DFT (r2SCAN) run on LaCoSn3 in Cmmm, 119Sn Mössbauer spectrum finished: average Mössbauer isomer shift (IS) referenced to CaSnO3 or SnO2 = 1.92 mm/s
DFT (r2SCAN) run on Sr2Cu3Sn5 in Ibam, 119Sn Mössbauer spectrum finished: average Mössbauer isomer shift (IS) referenced to CaSnO3 or SnO2 = 2.07 mm/s
DFT (r2SCAN) run on Ba2PdZn3Sn4 in P-4m2, 119Sn Mössbauer spectrum finished: average Mössbauer isomer shift (IS) referenced to CaSnO3 or SnO2 = 2.08 mm/s
DFT (r2SCAN) run on La2Sn5Ge in I4mm, 119Sn Mössbauer spectrum finished: average Mössbauer isomer shift (IS) referenced to CaSnO3 or SnO2 = 2.46 mm/s
r2SCAN+rVV10 run on K2Sn3Br8 in C2/m, 119Sn Mössbauer spectrum finished: average Mössbauer isomer shift (IS) referenced to CaSnO3 or SnO2 = 4.23 mm/s
DFT (r2SCAN) run on Sr2Pt4Sn3Si in P-4m2, 119Sn Mössbauer spectrum finished: average Mössbauer isomer shift (IS) referenced to CaSnO3 or SnO2 = 1.68 mm/s
DFT (r2SCAN) run on Au4Ga4Sn3 in Immm, 119Sn Mössbauer spectrum finished: average Mössbauer isomer shift (IS) referenced to CaSnO3 or SnO2 = 2.89 mm/s
r2SCAN+rVV10 run on LiTlSn2Br6 in R3, 119Sn Mössbauer spectrum finished: average Mössbauer isomer shift (IS) referenced to CaSnO3 or SnO2 = 4.01 mm/s
DFT (r2SCAN) run on BaPdZnSn2 in P4/nmm, 119Sn Mössbauer spectrum finished: average Mössbauer isomer shift (IS) referenced to CaSnO3 or SnO2 = 1.98 mm/s
DFT (r2SCAN) run on CoSn4 in Fdd2, 119Sn Mössbauer spectrum finished: average Mössbauer isomer shift (IS) referenced to CaSnO3 or SnO2 = 2.41 mm/s
r2SCAN+rVV10 run on Sn3SbTe4 in I4/mmm, 119Sn Mössbauer spectrum finished: average Mössbauer isomer shift (IS) referenced to CaSnO3 or SnO2 = 3.43 mm/s
DFT (r2SCAN) run on HfMn6GaSn5 in P-6m2, 119Sn Mössbauer spectrum finished: average Mössbauer isomer shift (IS) referenced to CaSnO3 or SnO2 = 1.89 mm/s